Relaxed structures from a DFT study of atomic C adsorbed on Si-terminated tetragonal WSi2(112) precovered with 14.5 Si per nm²

They can include metastable forms and reference structures, such as a clean host or a free molecule. Learned potentials proposed many of the starting structures, and made any amorphous part.

A slab (CSi78W24), relaxed in rev-vdW-DF2 with the first 48 atoms held:
103
Lattice="12.8777 0 0 -3.2607 9.6582 0 0 0 25" pbc="T T F"
Si 3.079 3.092 6
Si 9.518 3.092 6
Si -0.154 6.311 6
Si 6.285 6.311 6
Si 3.051 9.531 6
Si 9.49 9.531 6
Si 5.51 2.3 6.67
Si 11.949 2.3 6.67
Si 2.276 5.519 6.67
Si 8.715 5.519 6.67
Si -0.957 8.739 6.67
Si 5.482 8.739 6.67
W 1.479 1.485 7.322
W 7.918 1.485 7.322
W 4.685 4.705 7.322
W 11.124 4.705 7.322
W 1.451 7.924 7.322
W 7.89 7.924 7.322
Si 3.887 0.671 7.973
Si 10.326 0.671 7.973
Si 0.654 3.89 7.973
Si 7.093 3.89 7.973
Si 3.86 7.109 7.973
Si 10.299 7.109 7.973
Si 3.085 3.098 8.643
Si 9.524 3.098 8.643
Si -0.148 6.317 8.643
Si 6.29 6.317 8.643
Si 3.057 9.537 8.643
Si 9.496 9.537 8.643
W 5.493 2.283 9.294
W 11.932 2.283 9.294
W 2.26 5.503 9.294
W 8.699 5.503 9.294
W -0.973 8.722 9.294
W 5.465 8.722 9.294
Si 1.462 1.468 9.946
Si 7.901 1.468 9.946
Si 4.668 4.688 9.946
Si 11.107 4.688 9.946
Si 1.435 7.907 9.946
Si 7.874 7.907 9.946
Si 3.893 0.676 10.616
Si 10.332 0.676 10.616
Si 0.66 3.896 10.616
Si 7.099 3.896 10.616
Si 3.866 7.115 10.616
Si 10.304 7.115 10.616
W 9.485 9.534 11.235
W 3.068 3.081 11.337
W 9.519 3.08 11.261
W -0.162 6.33 11.277
W 6.297 6.314 11.32
W 3.05 9.517 11.314
Si 5.498 2.256 11.902
Si 11.923 2.266 11.917
Si 2.254 5.496 11.904
Si 8.713 5.523 11.88
Si 5.486 8.71 11.946
Si -1.031 8.764 11.947
Si 1.447 1.477 12.619
Si 4.677 4.7 12.614
Si 11.104 4.684 12.622
Si 7.943 7.974 12.566
Si 7.908 1.455 12.684
Si 1.436 7.95 12.708
W 0.631 3.933 13.202
W 7.129 3.873 13.174
W 3.865 7.106 13.21
W 10.33 7.099 13.236
W 3.895 0.717 13.301
W 10.345 0.684 13.272
Si 9.547 3.083 13.827
Si -0.202 6.269 13.809
Si 6.239 6.148 13.91
Si 3.049 9.494 13.967
Si 2.951 3.231 14.108
Si 8.847 5.383 14.438
Si -0.525 1.872 14.467
Si 5.392 2.648 14.477
Si 2.102 5.752 14.508
Si -0.751 8.559 14.543
Si 5.37 9.029 14.602
Si 8.893 8.8 14.71
Si 2.522 1.349 15.535
Si -0.428 4.2 15.689
Si 7.724 3.389 15.785
Si 10.795 6.074 15.837
Si 4.285 6.773 15.753
Si 7.387 7.27 15.776
Si 9.561 1.561 15.852
Si 4.726 0.825 16.172
C 5.708 7.984 16.214
Si 3.814 4.42 16.299
Si 0.455 0.468 16.369
Si 1.551 5.105 16.784
Si 2.813 8.632 16.762
Si 11.704 2.225 16.924
Si 8.61 5.442 16.87
Si -1.193 8.091 16.852
Si 5.606 2.874 16.981
Si 1.007 7.334 17.331
Si 5.107 9.442 17.262

A slab (CSi78W24), relaxed in rev-vdW-DF2 with the first 48 atoms held:
103
Lattice="12.8777 0 0 -3.2607 9.6582 0 0 0 25" pbc="T T F"
Si 3.079 3.092 6
Si 9.518 3.092 6
Si -0.154 6.311 6
Si 6.285 6.311 6
Si 3.051 9.531 6
Si 9.49 9.531 6
Si 5.51 2.3 6.67
Si 11.949 2.3 6.67
Si 2.276 5.519 6.67
Si 8.715 5.519 6.67
Si -0.957 8.739 6.67
Si 5.482 8.739 6.67
W 1.479 1.485 7.322
W 7.918 1.485 7.322
W 4.685 4.705 7.322
W 11.124 4.705 7.322
W 1.451 7.924 7.322
W 7.89 7.924 7.322
Si 3.887 0.671 7.973
Si 10.326 0.671 7.973
Si 0.654 3.89 7.973
Si 7.093 3.89 7.973
Si 3.86 7.109 7.973
Si 10.299 7.109 7.973
Si 3.085 3.098 8.643
Si 9.524 3.098 8.643
Si -0.148 6.317 8.643
Si 6.29 6.317 8.643
Si 3.057 9.537 8.643
Si 9.496 9.537 8.643
W 5.493 2.283 9.294
W 11.932 2.283 9.294
W 2.26 5.503 9.294
W 8.699 5.503 9.294
W -0.973 8.722 9.294
W 5.465 8.722 9.294
Si 1.462 1.468 9.946
Si 7.901 1.468 9.946
Si 4.668 4.688 9.946
Si 11.107 4.688 9.946
Si 1.435 7.907 9.946
Si 7.874 7.907 9.946
Si 3.893 0.676 10.616
Si 10.332 0.676 10.616
Si 0.66 3.896 10.616
Si 7.099 3.896 10.616
Si 3.866 7.115 10.616
Si 10.304 7.115 10.616
W 9.485 9.533 11.237
W 3.083 3.081 11.33
W 9.514 3.083 11.26
W -0.158 6.328 11.284
W 6.291 6.313 11.334
W 3.042 9.526 11.311
Si 5.505 2.258 11.9
Si 11.919 2.275 11.911
Si 2.265 5.492 11.908
Si 8.708 5.512 11.883
Si 5.474 8.714 11.923
Si -1.031 8.752 11.946
Si 1.432 1.467 12.613
Si 4.695 4.699 12.612
Si 11.104 4.685 12.625
Si 7.944 7.994 12.557
Si 7.918 1.462 12.683
Si 1.44 7.933 12.691
W 0.648 3.932 13.187
W 7.141 3.878 13.198
W 10.313 7.097 13.229
W 3.874 0.701 13.312
W 10.347 0.693 13.257
W 3.856 7.098 13.251
Si 9.574 3.121 13.823
Si -0.213 6.266 13.813
Si 2.989 9.502 13.912
Si 2.949 3.095 14.011
Si 6.301 6.237 13.976
Si -0.494 1.877 14.439
Si 5.413 2.616 14.491
Si 8.745 5.491 14.472
Si 2.084 5.732 14.546
Si 5.29 9.043 14.521
Si -0.86 8.555 14.563
Si 8.838 8.75 14.737
Si 2.66 1.251 15.645
Si 4.567 6.004 15.598
Si -0.414 4.199 15.664
Si 9.752 1.512 15.797
Si 7.796 3.289 15.779
Si 10.777 6.033 15.81
Si 7.321 7.246 15.984
Si 4.841 0.583 16.241
Si 0.457 0.526 16.276
Si 3.717 3.869 16.265
Si 3.882 8.016 16.586
C 2.173 8.575 16.688
Si 1.571 5.038 16.821
Si 8.636 5.361 16.915
Si 0.912 7.3 16.861
Si -1.32 8.056 16.905
Si 5.908 9.033 16.938
Si 11.766 2.266 16.962
Si 5.699 2.631 16.968

A slab (CSi78W24), relaxed in rev-vdW-DF2 with the first 48 atoms held:
103
Lattice="12.8777 0 0 -3.2607 9.6582 0 0 0 25" pbc="T T F"
Si 3.079 3.092 6
Si 9.518 3.092 6
Si -0.154 6.311 6
Si 6.285 6.311 6
Si 3.051 9.531 6
Si 9.49 9.531 6
Si 5.51 2.3 6.67
Si 11.949 2.3 6.67
Si 2.276 5.519 6.67
Si 8.715 5.519 6.67
Si -0.957 8.739 6.67
Si 5.482 8.739 6.67
W 1.479 1.485 7.322
W 7.918 1.485 7.322
W 4.685 4.705 7.322
W 11.124 4.705 7.322
W 1.451 7.924 7.322
W 7.89 7.924 7.322
Si 3.887 0.671 7.973
Si 10.326 0.671 7.973
Si 0.654 3.89 7.973
Si 7.093 3.89 7.973
Si 3.86 7.109 7.973
Si 10.299 7.109 7.973
Si 3.085 3.098 8.643
Si 9.524 3.098 8.643
Si -0.148 6.317 8.643
Si 6.29 6.317 8.643
Si 3.057 9.537 8.643
Si 9.496 9.537 8.643
W 5.493 2.283 9.294
W 11.932 2.283 9.294
W 2.26 5.503 9.294
W 8.699 5.503 9.294
W -0.973 8.722 9.294
W 5.465 8.722 9.294
Si 1.462 1.468 9.946
Si 7.901 1.468 9.946
Si 4.668 4.688 9.946
Si 11.107 4.688 9.946
Si 1.435 7.907 9.946
Si 7.874 7.907 9.946
Si 3.893 0.676 10.616
Si 10.332 0.676 10.616
Si 0.66 3.896 10.616
Si 7.099 3.896 10.616
Si 3.866 7.115 10.616
Si 10.304 7.115 10.616
W 9.492 9.529 11.226
W 3.08 3.091 11.333
W 9.513 3.083 11.271
W -0.158 6.325 11.292
W 6.287 6.319 11.335
W 3.04 9.514 11.326
Si 5.503 2.257 11.893
Si 11.924 2.291 11.894
Si 2.257 5.511 11.923
Si 8.72 5.499 11.879
Si -1.002 8.73 11.895
Si 5.464 8.716 11.914
Si 7.959 7.995 12.545
Si 1.423 1.469 12.602
Si 4.702 4.707 12.636
Si 7.918 1.455 12.692
Si 11.116 4.686 12.656
Si 1.433 7.943 12.723
W 10.384 0.695 13.225
W 0.634 3.92 13.2
W 7.146 3.874 13.196
W 10.308 7.097 13.23
W 3.864 0.706 13.299
W 3.875 7.107 13.342
Si 9.583 3.114 13.851
Si 6.361 6.246 13.918
Si -0.201 6.326 13.85
Si 2.996 3.168 13.957
Si 2.97 9.528 14.034
Si -0.485 1.846 14.407
Si -1.239 8.906 14.404
Si 5.489 2.502 14.476
Si 8.734 5.508 14.484
Si 5.414 9.05 14.471
Si 2.04 5.754 14.57
Si 8.812 8.773 14.752
Si 2.663 1.504 15.627
Si -0.435 4.167 15.647
Si 4.855 5.944 15.693
Si 9.71 1.463 15.785
Si 7.8 3.25 15.79
Si -2.049 6.092 15.82
Si 7.256 7.226 16.022
Si 3.706 7.939 16.079
Si 4.628 0.258 16.15
Si 3.787 3.829 16.238
Si 0.549 0.486 16.355
Si -1.211 8.223 16.688
Si 1.612 4.839 16.803
Si 11.755 2.188 16.908
Si 5.63 2.357 16.896
Si 8.661 5.374 16.905
Si 5.707 8.969 16.899
C 0.581 8.451 17.002
Si 1.759 7.121 17.053

A slab (CSi78W24), relaxed in rev-vdW-DF2 with the first 48 atoms held:
103
Lattice="12.8777 0 0 -3.2607 9.6582 0 0 0 25" pbc="T T F"
Si 3.079 3.092 6
Si 9.518 3.092 6
Si -0.154 6.311 6
Si 6.285 6.311 6
Si 3.051 9.531 6
Si 9.49 9.531 6
Si 5.51 2.3 6.67
Si 11.949 2.3 6.67
Si 2.276 5.519 6.67
Si 8.715 5.519 6.67
Si -0.957 8.739 6.67
Si 5.482 8.739 6.67
W 1.479 1.485 7.322
W 7.918 1.485 7.322
W 4.685 4.705 7.322
W 11.124 4.705 7.322
W 1.451 7.924 7.322
W 7.89 7.924 7.322
Si 3.887 0.671 7.973
Si 10.326 0.671 7.973
Si 0.654 3.89 7.973
Si 7.093 3.89 7.973
Si 3.86 7.109 7.973
Si 10.299 7.109 7.973
Si 3.085 3.098 8.643
Si 9.524 3.098 8.643
Si -0.148 6.317 8.643
Si 6.29 6.317 8.643
Si 3.057 9.537 8.643
Si 9.496 9.537 8.643
W 5.493 2.283 9.294
W 11.932 2.283 9.294
W 2.26 5.503 9.294
W 8.699 5.503 9.294
W -0.973 8.722 9.294
W 5.465 8.722 9.294
Si 1.462 1.468 9.946
Si 7.901 1.468 9.946
Si 4.668 4.688 9.946
Si 11.107 4.688 9.946
Si 1.435 7.907 9.946
Si 7.874 7.907 9.946
Si 3.893 0.676 10.616
Si 10.332 0.676 10.616
Si 0.66 3.896 10.616
Si 7.099 3.896 10.616
Si 3.866 7.115 10.616
Si 10.304 7.115 10.616
W 9.48 9.537 11.242
W 3.083 3.085 11.332
W 9.509 3.082 11.269
W -0.156 6.329 11.293
W 6.3 6.308 11.321
W 3.045 9.52 11.27
Si 5.506 2.236 11.911
Si 11.911 2.273 11.92
Si 2.269 5.496 11.899
Si 8.709 5.511 11.889
Si 5.46 8.707 11.93
Si -1.027 8.753 11.941
Si 1.433 1.477 12.604
Si 4.706 4.689 12.623
Si 11.107 4.691 12.643
Si 1.471 7.96 12.608
Si 7.936 8 12.566
Si 7.903 1.459 12.658
W 0.652 3.934 13.197
W 7.129 3.862 13.226
W 3.865 7.083 13.22
W 10.322 7.104 13.241
W 3.869 0.708 13.271
W 10.331 0.695 13.279
Si 9.566 3.135 13.819
Si -0.193 6.276 13.833
Si 6.315 6.237 13.927
Si 2.992 3.11 13.994
Si 2.743 9.233 14.299
Si -0.508 1.9 14.454
Si 5.52 2.377 14.508
Si 8.726 5.529 14.482
Si 2.179 5.638 14.523
Si 5.122 9.138 14.461
Si -0.904 8.604 14.568
Si 8.822 8.752 14.75
Si 2.606 1.289 15.572
Si 4.625 6.156 15.61
Si -0.344 4.256 15.692
Si 9.8 1.605 15.81
Si 7.837 3.332 15.798
Si 10.802 6.093 15.818
Si 7.286 7.234 15.993
Si 3.759 3.994 16.19
C 2.24 8.729 16.185
Si 0.455 0.54 16.278
Si 0.938 7.351 16.314
Si 4.693 0.724 16.535
Si 3.886 8.076 16.786
Si 5.927 9.116 16.836
Si 1.638 5.135 16.887
Si 8.662 5.408 16.925
Si 11.814 2.329 16.975
Si 5.709 2.745 16.991
Si -1.216 8.1 16.959

A slab (CSi78W24), relaxed in rev-vdW-DF2 with the first 48 atoms held:
103
Lattice="12.8777 0 0 -3.2607 9.6582 0 0 0 25" pbc="T T F"
Si 3.079 3.092 6
Si 9.518 3.092 6
Si -0.154 6.311 6
Si 6.285 6.311 6
Si 3.051 9.531 6
Si 9.49 9.531 6
Si 5.51 2.3 6.67
Si 11.949 2.3 6.67
Si 2.276 5.519 6.67
Si 8.715 5.519 6.67
Si -0.957 8.739 6.67
Si 5.482 8.739 6.67
W 1.479 1.485 7.322
W 7.918 1.485 7.322
W 4.685 4.705 7.322
W 11.124 4.705 7.322
W 1.451 7.924 7.322
W 7.89 7.924 7.322
Si 3.887 0.671 7.973
Si 10.326 0.671 7.973
Si 0.654 3.89 7.973
Si 7.093 3.89 7.973
Si 3.86 7.109 7.973
Si 10.299 7.109 7.973
Si 3.085 3.098 8.643
Si 9.524 3.098 8.643
Si -0.148 6.317 8.643
Si 6.29 6.317 8.643
Si 3.057 9.537 8.643
Si 9.496 9.537 8.643
W 5.493 2.283 9.294
W 11.932 2.283 9.294
W 2.26 5.503 9.294
W 8.699 5.503 9.294
W -0.973 8.722 9.294
W 5.465 8.722 9.294
Si 1.462 1.468 9.946
Si 7.901 1.468 9.946
Si 4.668 4.688 9.946
Si 11.107 4.688 9.946
Si 1.435 7.907 9.946
Si 7.874 7.907 9.946
Si 3.893 0.676 10.616
Si 10.332 0.676 10.616
Si 0.66 3.896 10.616
Si 7.099 3.896 10.616
Si 3.866 7.115 10.616
Si 10.304 7.115 10.616
W 9.492 9.53 11.24
W 3.083 3.089 11.331
W 9.517 3.092 11.256
W -0.163 6.324 11.286
W 6.287 6.318 11.339
W 3.039 9.516 11.3
Si 5.501 2.262 11.897
Si 11.919 2.288 11.905
Si 2.254 5.501 11.923
Si 8.714 5.511 11.896
Si -0.992 8.725 11.882
Si 5.473 8.707 11.926
Si 7.947 8.007 12.539
Si 1.428 1.46 12.619
Si 4.678 4.704 12.626
Si 7.937 1.464 12.675
Si 11.105 4.699 12.664
Si 1.416 7.933 12.71
W 10.347 0.702 13.228
W 0.642 3.917 13.204
W 7.139 3.869 13.178
W 3.869 0.71 13.274
W 3.839 7.104 13.305
W 10.306 7.13 13.287
Si 9.567 3.12 13.845
Si 6.316 6.195 13.937
Si -0.235 6.31 13.855
Si 3.051 9.519 13.874
Si 2.938 3.035 14.002
Si -0.499 1.884 14.412
Si -1.336 9.035 14.404
Si 5.446 2.602 14.482
Si 8.745 5.486 14.492
Si 5.363 9.053 14.488
Si 1.999 5.762 14.563
Si 8.544 8.65 14.82
Si -0.487 4.142 15.681
Si 4.717 5.975 15.69
Si 3.125 1.169 15.796
Si 9.646 1.484 15.813
Si 7.835 3.342 15.781
Si -2.037 6.166 15.866
Si 5.334 0.478 15.998
Si 7.09 7.155 16.075
Si 3.406 7.923 16.064
Si 0.08 0.475 16.222
Si 3.76 3.797 16.212
C -1.406 9.518 16.258
Si 1.211 7.104 16.664
Si 1.565 4.813 16.822
Si 8.668 5.403 16.908
Si 5.5 8.955 16.875
Si 5.804 2.61 16.955
Si 11.597 2.262 17.06
Si -0.973 7.926 17.276
